Within RPBE, the Mg_Al substitutional defect at the coincidence interface between RuAl(110) and O-terminated SiO2(0001) (α-quartz) (areal solute density 1/1.26 nm⁻², commensurate 10:6 surface cells, θ = 0°, ε(SiO2) = 1.1%, -1%) (remark: the same calculation in r2SCAN missed its lab check; an idealized interface, with no sites tried inside the SiO2; the partner has distorted; the host has moments that may be an artifact; the interface was relaxed in a higher electronic state; the conductor would break within itself first; the fracture surfaces are metastable; the bare oxygen-rich face may have a lower form) is found to have a solute-induced change in the work of separation per solute atom in the Rice-Wang model, solute on the RuAl side after fracture (negative = embrittling) of 0.32 eV.
Within r2SCAN, Nb solute atom at the Σ3 (111) symmetric tilt grain boundary about [1-10] in fcc Cu (solute concentration at the boundary of 1 atom/0.66 nm²) (remark: only its sign was checked against measurements) is found to have a ΔW_sep per solute atom (Rice-Wang), solute at the most stable site of either fracture surface, negative for embrittlement of -0.04 eV and a change in work of separation per unit area (solute at its most stable site on either fracture surface) of -0.01 J/m2.
Within RPBE, P substituting for Al at the Σ5 (210)[001] symmetric tilt grain boundary in RuAl with the CsCl structure (solute concentration at the boundary of 1 atom/1.19 nm²) (remark: not checked against measurements) is found to have a change in Griffith work of interfacial separation per solute atom (Rice-Wang, negative if embrittling), solute kept at the site where cleavage finds it of 0.31 eV.
interstitial H at the metastable form of the coincidence interface of C54 TiSi2(001) with N-terminated wurtzite AlN(000-1) (one solute atom per 0.79 nm², matched at 4:9 surface cells, rotated by 0.1°, AlN strained by 2.5% and 1.9%, with a the shortest axis and c the longest) was studied in PBEsol (remark: the same calculation in r2SCAN missed its lab check; an idealized interface, with no sites tried inside the AlN; the clean interface may be only metastable; the conductor would break within itself first; the fracture surfaces are metastable), where its solute-induced change in the work of separation per solute atom in the Rice-Wang model, solute on the TiSi2 side after fracture (negative = embrittling) equals -0.30 eV.
Within RPBE, Ni at the Ru/Ti coincidence interface (Ru(0001) ∥ Ti(0001)) (one impurity atom per 1.01 nm², near-coincidence match of 16:13 surface cells, in-plane rotation 13.9°, misfit accommodated by straining the titanium 2.2% and 2.2%) (remark: the same calculation in r2SCAN missed its lab check; an idealized interface, with no sites tried inside the Ti; the conductor would break within itself first) is found to have a change in Griffith work of interfacial separation per solute atom (Rice-Wang, negative if embrittling), solute on the ruthenium fracture surface of 0.10 eV.
Within PBEsol, Cr at the Mo(001)/TiN(001) coincidence interface (areal solute density 1/0.79 nm⁻², commensurate 8:9 surface cells, θ = 45°, ε(TiN) = -0.7%, -0.7%) (remark: the same calculation in r2SCAN missed its lab check; an idealized interface, with no sites tried inside the TiN) is found to have a solute-induced change in the work of separation per solute atom in the Rice-Wang model, solute on the TiN side after fracture (negative = embrittling) of 3.84 eV.
Within PBEsol, interstitial O at the coincidence interface of Si-terminated NiSi2(111) with O-terminated α-quartz SiO2(0001) (areal solute density 1/0.88 nm⁻², commensurate 7:4 surface cells, θ = 19.1°, ε(SiO2) = 2.4%, 2.4%) (remark: the same calculation in r2SCAN missed its lab check; an idealized interface, with no sites tried inside the SiO2; the partner has distorted; may depend strongly on the coverage; the conductor would break within itself first; the bare oxygen-rich face may have a lower form) is found to have a solute-induced change in the work of separation per solute atom in the Rice-Wang model, solute on the NiSi2 side after fracture (negative = embrittling) of 0.77 eV.
the Cr atom at the Mo/Ta coincidence interface with Mo(110) ∥ bcc Ta(110) (one impurity atom per 0.63 nm², near-coincidence match of 9:8 surface cells, in-plane rotation 19.5°, misfit accommodated by straining the tantalum 1.1% and 1.1%) was studied in PBEsol (remark: the same calculation in r2SCAN missed its lab check; an idealized interface, with no sites tried inside the Ta; an atom of the conductor has entered the other material), where its change in Griffith work of interfacial separation per solute atom (Rice-Wang, negative if embrittling), solute on the molybdenum fracture surface equals 0.14 eV.
Within RPBE+D4, titanium at the coherent interface between copper (111) and bilayer hexagonal BN (areal solute density 1/0.66 nm⁻², commensurate 1:1 surface cells, θ = 0°, ε(BN) = 0.7%, 0.7%) (remark: the same calculation in r2SCAN missed its lab check; an idealized interface, with no sites tried inside the BN; its dispersion energy is unsure; its electronic state is unsure; includes a transfer of charge that parted faces wouldn't have) is found to have a solute-induced change in the work of separation per solute atom in the Rice-Wang model, solute on the BN side after fracture (negative = embrittling) of 3.38 eV.
Within r2SCAN, F at the coincidence interface of Cu(111) with Ti(0001) (one solute atom per 0.66 nm², matched at 4:3 surface cells, rotated by 30°, Ti strained by -0.6% and -0.6%) (remark: this method missed its lab check; an idealized interface, with no sites tried inside the Ti; the conductor would break within itself first) is found to have a change in Griffith work of interfacial separation per solute atom (Rice-Wang, negative if embrittling), solute on the titanium fracture surface of -2.52 eV and a change in the Griffith work of interfacial separation due to the solute (solute on the Ti fracture surface) of -0.61 J/m2.
Cu at the Rh/β-Si3N4 coincidence phase boundary, (111) plane of Rh against (0001) plane of β-Si3N4 (areal solute density 1/1.56 nm⁻², commensurate 25:3 surface cells, θ = 30°, ε(Si3N4) = 2%, 2%) was studied in PBEsol (remark: the same calculation in r2SCAN missed its lab check; an idealized interface, with no sites tried inside the Si3N4; the fracture surfaces are metastable; includes a transfer of charge that parted faces wouldn't have), where its solute-induced change in the work of separation per solute atom in the Rice-Wang model, solute on the Si3N4 side after fracture (negative = embrittling) equals 0.72 eV.
Within RPBE, O substitution for N at the (10-12) TB in WC-type TaN (solute concentration at the boundary of 1 atom/0.69 nm²) (remark: not checked against measurements) is found to have a ΔW_sep per solute atom (Rice-Wang), solute at the most stable site of either fracture surface, negative for embrittlement of -1.46 eV.
Within r2SCAN, boron segregated at the Ru(0001)∥TiN(001) coincidence interface (areal solute density 1/1.01 nm⁻², commensurate 16:11 surface cells, θ = 4.3°, ε(TiN) = 3.1%, -0.2%) (remark: this method missed its lab check; an idealized interface, with no sites tried inside the TiN) is found to have a change in Griffith work of interfacial separation per solute atom (Rice-Wang, negative if embrittling), solute on the ruthenium fracture surface of 0.35 eV and a change in the Griffith work of interfacial separation due to the solute (solute on the Ru fracture surface) of 0.06 J/m2.
substitutional Mg on the Al site at the Σ3 (112)[1-10] symmetric tilt grain boundary of CsCl-type RhAl (solute concentration at the boundary of 1 atom/0.87 nm²) was studied in PBEsol (remark: not checked against measurements), where its ΔW_sep per solute atom (Rice-Wang), solute at the most stable site of either fracture surface, negative for embrittlement equals -0.30 eV.
Within PBEsol, Rh at a Σ = 13 (510)[001] symmetric tilt GB in body-centred cubic Mo (solute concentration at the boundary of 1 atom/0.76 nm²) (remark: only its sign in r2SCAN was checked against measurements) is found to have a change in Griffith work of interfacial separation per solute atom (Rice-Wang, negative if embrittling), solute kept at the site where cleavage finds it of -0.64 eV.
Mg substituting for Al at the coincidence interface of Al-terminated θ-CuAl2(001) with TiN(001) (one solute atom per 0.72 nm², matched at 1:4 surface cells, rotated by 0°, TiN strained by 0.3% and 0.3%) was studied in RPBE (remark: the same calculation in r2SCAN missed its lab check; an idealized interface, with no sites tried inside the TiN), where its solute-induced change in the work of separation per solute atom in the Rice-Wang model, solute on the TiN side after fracture (negative = embrittling) equals 1.73 eV.
Within r2SCAN, Mo substitution for Ni at the (011) TB in MnP-type NiSi (solute concentration at the boundary of 1 atom/0.66 nm²) (remark: not checked against measurements) is found to have a ΔW_sep per solute atom (Rice-Wang), solute at the most stable site of either fracture surface, negative for embrittlement of -0.21 eV, a change in work of separation per unit area (solute at its most stable site on either fracture surface) of -0.05 J/m2 and a FS segregation energy of the solute from a substitutional site in bulk NiSi, minimum-energy site on either fracture surface (negative = bound) of -0.38 eV.
oxygen atom occupying an interstitial hole at the Σ3 (111)[1-10] symmetric tilt CSL boundary in CsCl-structure IrAl (solute concentration at the boundary of 1 atom/0.62 nm²) was studied in RPBE (remark: not checked against measurements; the fracture surfaces are metastable), where its ΔW_sep per solute atom (Rice-Wang), solute at the most stable site of either fracture surface, negative for embrittlement equals -1.06 eV.
Within RPBE, Hf segregant at the Ti-terminated Rh(111)/TiN(111) coincidence interface (areal solute density 1/1.00 nm⁻², commensurate 16:13 surface cells, θ = 13.9°, ε(TiN) = -0.4%, -0.4%) (remark: the same calculation in r2SCAN missed its lab check; an idealized interface, with no sites tried inside the TiN; the conductor would break within itself first) is found to have a change in Griffith work of interfacial separation per solute atom (Rice-Wang, negative if embrittling), solute on the rhodium fracture surface of -0.27 eV.